Simulation summary

4H-CSi (#186), Mg–vacancy complex (MgSi–VC), 4H polytype, charge state 0, point group Cs
functional: HSE06 at r²SCAN's lattice
mean distance from Mg to 3 C neighbours (for the defect's Mg): 2.087 Å

wurtzite BeO (P63mc), Ir on Be's site
functional: r²SCAN with HSE06 band edges
remark: a further charge may be stable
highest stable charge: 3 e
lowest stable charge: -5 e

a-GeSe, reaction Ge-Se + HF → Ge-F + H-Se of one molecule with one Ge-Se bond, site selected for a low-lying product state, Ge–Se distance 2.4 Å, first shell of 4 Se for the attacked Ge and 2 Ge for the leaving Se, Ge–Se–Ge = 94°
functional: PBE0-D3(BJ) on r²SCAN+rVV10 geometries
remark: barely checked against measurements; a learned potential made the glass; other bonds change too; probably about 0.2 eV too low, to judge by coupled cluster on molecules
transition-state energy (relative to the free gas and the empty glass): 0.79 eV
activation barrier (from the molecule's lowest state beside the bond): 0.90 eV

non-crystalline In-Zn oxide of metal composition In:Zn = 1:5, metal with a share of the trapped electrons at interstitial H (charge -1; with two electrons trapped on metals)
functional: HSE06 on r²SCAN geometries
remark: such values missed their lab check; a learned potential made the glass; most sites may ionize in a larger cell; some sites include a lasting rearrangement of the glass; most sites are probably less stable than at charge +1
size of the quadrupole coupling C_Q of ⁶⁷Zn (mean over 30 sites where that is Zn): 23.2 MHz
size of the quadrupole coupling C_Q of ⁶⁷Zn (lowest of 30 sites where that is Zn): 7.8 MHz
size of the quadrupole coupling C_Q of ⁶⁷Zn (highest of 30 sites where that is Zn): 45.9 MHz
scatter (1σ) of the size of the quadrupole coupling C_Q of ⁶⁷Zn (over 30 sites where that is Zn): 12.2 MHz
size of the quadrupole coupling C_Q of ⁶⁷Zn (mean over the 6 sites where it's bonded to 2 O): 43.2 MHz
size of the quadrupole coupling C_Q of ⁶⁷Zn (mean over the 24 sites where it's bonded to 3 O): 18.2 MHz

fluorinated α-Al₂O₃(0001) with 10.2 F/nm², ligand transfer F* + Si(CH3)3(NMe2) → NMe2* + SiF(CH3)3, which hands NMe2 to a top Al atom (originally bonded to 2 O and 2 F), in-plane supercell area: 1.37 nm2
functional: HSE06-D3(BJ)//r²SCAN+rVV10
remark: r2SCAN+rVV10 missed its lab check on barriers; the starting site has a lower form
activation barrier (from the adsorbed state): 1.22 eV
transition-state energy (relative to the separated reactants): -0.36 eV
reverse barrier (from the adsorbed products): 0.25 eV
overall barrier (largest rise from any state to a later one, desorption included): 1.23 eV

transition state for diffusion of H into the N-terminated ε-TaN(10-11) surface, 1.2 H atoms per nm², between the lowest-energy site up to 2.15 Å below the surface and the lowest-energy site 2.15–4.3 Å below it
functional: rev-vdW-DF2
remark: rough, as the saddle is mainly a motion of other atoms; the saddle leads to a state with a displaced host atom
vibrational frequency of H in the fixed host (lower of two modes across the path): 751 cm⁻¹
vibrational frequency of H in the fixed host (higher of two modes across the path): 1495 cm⁻¹

amorphous In-Zn oxide (In:Zn = 1:3), O atom (bonded to 1 In and 3 Zn; 2.67 Å from the defect) at an O vacancy holding one H (charge -1; as H on metal; the missing O was bonded to 1 In and 3 Zn; nearest metals Zn at 1.9 Å, Zn at 2.0 Å, Zn at 2.1 Å, In at 2.2 Å and Zn at 3.1 Å)
functional: DFT-r2SCAN
remark: such values missed their lab check; a learned potential made the glass; it may ionize in a larger cell; metals trap two of the electrons, and in HSE06 such forms are almost never as stable as charge +1
quadrupole coupling C_Q of ¹⁷O: 3.09 MHz
field-gradient asymmetry η: 0.23

bond-breaking step Ru(CH₂CHCHCH₂)(CO)₃* → Ru(CH₂CHCHCH)(CO)₃* + hydrogen adatom on ruthenium (0001) with a preadsorbed NH density of 7.5 nm⁻², periodic surface cell of 1.59 square nanometres
functional: rev-vdW-DF2
remark: this method missed its lab check on clean surfaces' barriers; the layer has a lower arrangement that the search missed; it binds differently on the clean surface
energy of the transition state less that on the clean surface, both relative to the gas: 1.55 eV

amorphous In-Ga oxide (In:Ga = 1:2), Ga atom (bonded to 5 O; 2.36 Å from the defect) at interstitial H (charge -1; as a hydroxyl; nearest metals Ga at 2.4 Å, In at 2.8 Å, Ga at 2.9 Å, Ga at 3.1 Å and Ga at 3.4 Å)
functional: HSE06 on r²SCAN geometries
remark: such values missed their lab check; a learned potential made the glass; metals trap two of the electrons, and in HSE06 such forms are almost never as stable as charge +1
quadrupole coupling C_Q of ⁷¹Ga: 17.8 MHz

reaction of HBr with GeH₂(OH)–SeGeH₃ (model compound for GeSe) that cleaves the Ge–Se linkage in aqueous solution, extra explicit H2O: 3, etchant: 1 mol/L, preassociated, pathway: direct, no adduct
functional: PBE0-D3(BJ)/SMD//B3LYP-D4
remark: this method missed its lab check; the vibrations don't confirm a saddle
Gibbs energy barrier at 25 °C (largest rise from the reactants or any minimum reached first): 63.8 kJ/mol
log10 of the Eyring rate per bond in s⁻¹ (25 °C, 1 mol/L of preassociated etchant): 1.6

bare Ta(110), C atom (in C4O4W; bonded to O and W, and to 3 Ta of the surface; C-O 1.43 Å, C-W 2.15 Å, C-surface Ta 2.21 to 2.45 Å) of the adsorbed product of the step W(CO)5* → W(CO)4* + CO* (earlier: W(CO)6 dissociates at its bond to CO), coverage 0.81 per nm²
functional: r²SCAN on r²SCAN+rVV10 geometries
remark: the product may have lower forms
Bader charge of C (ground state): -0.58 e
Bader charge of C (with the core hole, counting its charge): -0.89 e
adsorbate's gain of Bader electrons with the core hole (which overstates the charge transfer): 0.96

reaction AlH(CH3)2* → AlH(CH3)* + CH3* on Al-terminated RuAl(100) precovered with 2.5 Me-amd per nm², 1.61 nm² cell, Me-amd: N,N'-dimethylacetamidinate
functional: harmonic transition-state theory on RPBE//rev-vdW-DF2
log10 of the forward rate constant in s⁻¹ (200 °C): 4.0
log10 of the forward rate constant in s⁻¹ (300 °C): 5.6
log10 of the forward rate constant in s⁻¹ (400 °C): 6.8
log10 of the backward rate constant in s⁻¹ (300 °C, per site at unit coverages): 6.3
log10 of the reaction probability per collision from the gas (300 °C, if the layer doesn't block it): -12.8

monoclinic O₂Zr (#14), Ge–Nb complex (GeZr–NbZr), charge -1, atom: Nb with 7 O at 1.92 to 2.30 Å, part of the defect
functional: DFT-r2SCAN
Bader charge of Nb (ground state): 2.81 e

GaInO₄Zn (#160), Sb atom occupying a Zn lattice site (SbZn), ordered model, q = +1, n_def = 1×10²⁰ cm⁻³, without phonon-carrier scattering
functional: r²SCAN + T-matrix and Boltzmann transport
remark: this method missed its lab check on dopants that give free carriers; the defect's scattering is probably a little low; the real, disordered material conducts heat much less well
mean phonon-defect scattering rate from the force-constant change alone (0.5 THz): 0.89 ns⁻¹
mean phonon-defect scattering rate from the force-constant change alone (1 THz): 28 ns⁻¹

polar orthorhombic (Pca21) ZrO2 with Lu on 6.25% of the cation sites and compensating vacancies on 1.56% of the O sites, (001) film at -2% biaxial strain, one quasi-random Zr30Lu2O63 cell, uniform polarization reversal with the polar and spacer layers swapping roles
functional: DFT-r2SCAN
remark: not checked against measurements
switching barrier: 37.7 meV per formula unit
energy of the reversed state relative to the start, with the dopants left in place: 18.9 meV per formula unit
spontaneous polarization (half the charge switched along c): 52.9 μC/cm²

I loss from NbI₅* to give NbI₄* and I* on the Si-terminated (101̄2) facet of NbSi₂ already carrying 9.8 H adatoms per nm², periodic surface cell of 1.53 square nanometres
functional: harmonic transition-state theory on optB88-vdW//rev-vdW-DF2
remark: the same calculation in rev-vdW-DF2 missed its lab check on clean surfaces' barriers; the surface itself rearranges; the layer rearranges into a higher form than its reference, and a lower one may exist; may be too fast, as any rise to the separated fragments isn't counted
log10 of the forward rate constant in s⁻¹ (200 °C): 10.5
log10 of the forward rate constant in s⁻¹ (300 °C): 10.9
log10 of the forward rate constant in s⁻¹ (400 °C): 11.1

solution-phase reaction SiH₂(NH₂)(SiH₃) + H₂O → SiH₂(OH)(NH₂) + SiH₄ (solvent: water), in pure water, 1 M undissociated molecules, continuum solvation only
functional: PBE0-D3(BJ)/SMD//B3LYP-D4
remark: checked against only a few measurements
Gibbs energy of reaction at 25 °C: -94.5 kJ/mol

a-In–Ga–Zn–O with cation ratio In:Ga:Zn = 1:3:6, O atom (neighbours Ga at 1.80 Å (which has 4 O), Zn at 1.92 Å (4 O), Zn at 1.94 Å (2 O); 3.05 Å from the defect) at an O vacancy holding one H (charge -1; as H on metal; the missing O was bonded to 1 Ga and 3 Zn; nearest metals Zn at 1.5 Å, Ga at 1.7 Å, Zn at 2.0 Å, Zn at 2.3 Å and Ga at 3.5 Å)
functional: DFT-r2SCAN
remark: such values missed their lab check; a learned potential made the glass; metals trap two of the electrons, and in HSE06 such forms are almost never as stable as charge +1
quadrupole coupling C_Q of ¹⁷O: 4.54 MHz
field-gradient asymmetry η: 0.60

vacuum-separated Hf₀.₅Zr₀.₅O₂ (101) slab containing 6 cation planes and constructed from the tetragonal structure (space group P42/nmc), hkl referred to a 3.6×3.6×5.2 Å cell, Hf/Zr alternating planes, clean surfaces, 2 Lu substituting Hf and 1 O vacancy per 45 Å², dopants in the topmost cation layer
functional: r²SCAN+rVV10
remark: not checked against measurements; the doped film is only metastable
solution energy (taking up bixbyite Lu2O3 and giving off monoclinic HfO2): -0.513 eV per Lu
change on doping in the vacuum-level step (face near the dopants minus far face): -0.30 eV

isolated W adatom at the A step of stepped Hf(0001) (square microfacet)
functional: DFT-PBEsol
remark: the same calculation in r2SCAN+rVV10 missed its lab check on metal adatoms; one such structure, met by chance
adsorption energy from the free atom, once it has entered or rearranged the surface: -7.644 eV

O-vacancy–2F complex near the interface of an amorphous SiO₂ overlayer on monolayer MoS₂, depth in a-SiO₂ = 1.8 Å, relative to interface 1
functional: r²SCAN+rVV10
remark: one site in one model; not checked against measurements
binding energy (positive if bound) relative to 2 separate atoms of interstitial F 6.9 Å into the amorphous SiO2 (Fermi level at mid-gap of monolayer MoS2): 6.60 eV
binding energy (positive if bound) relative to 2 separate atoms of interstitial F 6.9 Å into the amorphous SiO2 (Fermi level at the CBM of monolayer MoS2): 4.87 eV

alpha-cristobalite SiO₂ (101) surface carrying 4.9 × 10¹⁴ single silanols/cm², band of the rock of CH3 bonded to Si (mixed with the antisymmetric Si-C stretch of CH3 bonded to Si; the 3rd highest in wavenumber of 3 such; 2 modes per cell) at the reacting site before the step O-SiMe3* + SiCl4 → O-SiCl3* + SiMe3Cl (earlier: SiMe3(NMe2) binds at O-H and loses NMe2 as HNMe2), slab model with a cell area of 1.6 nm²
functional: HSE06-D3(BJ)
remark: not checked against measurements; less sure, as it couples to atoms that were held
infrared intensity (per cell, field normal to the surface): 0.4 km/mol

a Si vacancy with added 2 H near the interface of pseudomorphic Si0.75Ge0.25 on Si(001), 3.4 Å into the Si0.75Ge0.25 from interface 1
functional: HISS
remark: one site in one model; shallow levels aren't counted
stable charge with the Fermi level at the VBM of Si0.75Ge0.25: 0.00 e
stable charge with the Fermi level at the CBM of Si0.75Ge0.25: -1 e

bare AlN(10-10), etch step SF4(g) → 2 F (each on 1 Al) + SF2 (on 1 N), with the surface's Al-N formed, and Al-N parted (SF4 breaking its S-F bond), 0.93 nm² cell
functional: HSE06-D3(BJ)//r²SCAN+rVV10
remark: not checked against measurements; crowded by its periodic images
reaction energy (from the separated reactants to the product): -5.94 eV